First-principles data

orthorhombic CaCuRhO4 (Imma, #74) | r²SCAN | crystal density: 5.26 g cm⁻³
monoclinic Mn(SO4)2 (manganese disulfate) (C2/m, #12) | r2SCAN+U+rVV10 | crystal density: 3.23 g cm⁻³
Rb2UBr6 (Fm-3m) | r2SCAN+U | crystal density: 4.38 g cm⁻³
tetragonal Ca2Ag3GaGe4 (P-4m2, #115) | r²SCAN | crystal density: 6.22 g cm⁻³